First-principles data

A surface O atom (bonded to H and Zn, and to Ga of the adsorbate; 0.6 Å above the adsorbate-free surface's top heavy atom) beside the adsorbed product of the step O-H* + Ga(NMe2)3 → O-Ga(NMe2)2* + HNMe2 on (0001) face of wurtzite-structure ZnO after hydroxylation, carrying 5.6 OH bridges per nm² (adsorbed at a surface density of 0.92 × 10¹⁴ per cm²) was studied in PBEsol ΔSCF on r2SCAN+rVV10 geometries (remark: its lab check passed, but had no case like this; the slab has an unscreened polarization field; the slab's own field lowers the top's lines by roughly 0.2 eV against the substrate's; the product may have lower forms), where its O 1s core ionization energy (relative to the vacuum level of the surface with no adsorbate, calibrated using one experimental peak) equals 535.10 eV and its O 1s relative binding energy (substrate line set to zero) equals 1.58 eV.
the sublimation Ti2(C5Me5)2F6(s) → Ti2(C5Me5)2F6(g) (P21/c phase, molecular solid, 6 formula units in each primitive cell) was studied in r2SCAN+rVV10//rev-vdW-DF2 (remark: the same calculation in rev-vdW-DF2 missed its lab check on differences between like compounds), where its electronic sublimation energy (no vibrational corrections) equals 153.0 kJ/mol and its sublimation enthalpy at 298 K, estimated as the static lattice energy magnitude minus 2RT equals 148.1 kJ/mol.
Within binary-encounter-Bethe (BEB) theory on Hartree-Fock orbitals with an ωB97M-V threshold, gaseous GaMe2(SH) (name: dimethyl(sulfanyl)gallium) (remark: this method missed its lab check) is found to have a maximum total EI cross section of 12.8 Å².
Within r2SCAN, the Al-Al pair (Al_Si–Al_Si) in 4H-CSi (energetically preferred configuration in each charge state) (remark: the spin is unsure; not checked against measurements) is found to have a lowest eigenvalue of the elastic dipole tensor in charge state 0 (positive for lattice expansion) of 5.9 eV, a second-largest principal component of the elastic dipole tensor for charge state 0 (positive if the defect expands the lattice) of 8.2 eV and a highest principal component of the elastic dipole tensor, P_max (charge state 0, positive for expansion of the host) of 15.9 eV.
A substitutional Cl impurity (Cl_Si) in diamond cubic Si (charge 0, spin 1/2, about C1 symmetry, nucleus: Si with 4 Si at 2.35 to 2.36 Å, 3.65 Å from the atom with the most spin) was studied in HSE06 (remark: may be spin-contaminated; the isotropic part lacks core polarization), where its ²⁹Si a_iso equals -33.3 MHz and its ²⁹Si dipolar hyperfine coupling T (A∥ = a_iso + 2T) equals -2.76 MHz.
breaking of the Si–N bond in the SiCN model compound Si(CH3)(NH2)2-NHSiH3 by HF combined with HCl under aqueous conditions (explicit solvation by 3 extra waters, 1 molar etchant in preassociated form, associative channel, distinct from the lowest channel identified) was studied in PBE0-D3(BJ)/SMD//B3LYP-D4 (remark: this method missed its lab check; ωB97M-V's Si-N barriers are far below those from measured etch rates), where its largest free energy barrier at 25 °C measured from the reactants or any preceding minimum equals 47.5 kJ/mol.
Within HSE06, an O vacancy near the interface of amorphous Al2O3 on β-Ga2O3(-201) (6.0 Å into the β-Ga2O3 from interface 1, at a site bonded to 4 Ga) (remark: one site in one model; shallow levels aren't counted) is found to have a stable charge state at E_F = VBM of β-Ga2O3 of 2 e and a stable defect charge with Fermi energy at the conduction band bottom of β-Ga2O3 of 0.00 e.
an unsupported 8-cation-layer (011) slab cleaved from ferroelectric o-HfO2 (Pca21) (polar axis ∥ c, 3 O removed and 3 NH put in instead at each surface of a 37 Å² cell) was studied in one-shot HSE06 on r2SCAN+rVV10 orbitals and geometries (remark: not checked against measurements; it may have no barrier to the lower form; sensitive to the arrangement of H; only metastable; the k-mesh can miss a band edge), where its electron affinity (EA) based on the bulk conduction band edge, on the face with negative polarisation charge equals 0.27 eV.